Computed values

B6ScW2 (space group R-3m), gap: HSE06 / an index that was given by hand (remark: with an index that was given by hand) / mask's difference in best focus between two pitches: 6.9 nm / thickness for an optical density of 3 at 193 nm: 57 nm / contrast of the mask's dense lines: 98.9 % / film's refractive index n at 193 nm: 2.60 / film's extinction coefficient k at 193 nm: 1.81
MgZn3Si4P8 (space group P-4) / r2SCAN+rVV10 / formation energy: -0.41 eV/atom
ordered Ge0.5Si0.5O2 (space group Cmmm) / G0W0 with spin-orbit coupling / theoretical band gap: 6.34 eV
Cs2Se4Zn3 (space group Ibam) / hybrid DFT (HSE06) / theoretical least direct gap: 3.28 eV
GaY4Zn3 (space group R-3m) / DFT (r2SCAN) / root-mean-square Fermi velocity: 3.55 10⁵ m/s / plasma frequency along a: 3.59 eV / plasma frequency along b: 3.59 eV / plasma frequency along c: 3.50 eV
Cd5HgO6 (space group C2/m) / DFT (r2SCAN) (remark: without scattering by electrons) / lattice thermal conductivity along a at 300 K by the Boltzmann equation in r2SCAN: 4.09 W/(m K) / lattice thermal conductivity along b at 300 K by the Boltzmann equation in r2SCAN: 3.92 W/(m K) / lattice thermal conductivity along c at 300 K by the Boltzmann equation in r2SCAN: 3.99 W/(m K) / mean lattice thermal conductivity with one isotope of each element at 300 K by the Boltzmann equation in r2SCAN: 4.04 W/(m K) / lattice thermal conductivity in its best direction at 300 K by the Boltzmann equation in r2SCAN: 4.20 W/(m K)
4H-carborundum (space group P6_3mc) / DFT (r2SCAN) / density: 3.22 g/cm³ / energy above competing phases: -299 meV/atom / cohesive energy: 6.44 eV/atom; vs experiment: density = 3.21 g/cm³ (4H); SiC (phase not stated): cohesive energy = 294.9 kcal/mol
CuGa4Sc (space group I4/mmm) / DFT (r2SCAN) / phonon-limited resistivity at 300 K along the best direction in r2SCAN: 11.40 μΩ cm / ratio of the highest to the lowest resistivity by direction in r2SCAN: 1.66 / phonon-limited resistivity at 77 K by Ziman's formula in r2SCAN: 2.22 μΩ cm / rise of the phonon-limited resistivity with temperature at 300 K in r2SCAN: 0.358 % per K / Drude lifetime of the electrons at 300 K in r2SCAN: 10.2 fs / plasma energy in r2SCAN: 6.05 eV